DFT results

With DFT (r2SCAN), we obtain for a Ga atom (bonded to 4 O; 2.94 Å from the defect) at an O vacancy with one H 4.3 Å away (charge -1; as H on metal; the missing O was bonded to 1 In and 2 Ga; the metals nearest to the vacant site are Ga at 1.6 Å, Ga at 1.7 Å, In at 1.8 Å, Ga at 2.7 Å and Ga at 4.2 Å) in a-In-Ga-O (cation ratio In:Ga = 1:1) (remark: not checked against measurements; a learned potential made the glass; metals trap two of the electrons, and in HSE06 such forms are almost never as stable as charge +1; without the cell's charged background, about 0.2 eV higher per unit of positive charge; with the core hole its sign may differ) an initial-state Ga 1s binding energy relative to the average for gallium in the defect-free film of -0.41 eV and a defect-induced initial-state shift in the Ga 1s binding energy of the same atom of 0.08 eV.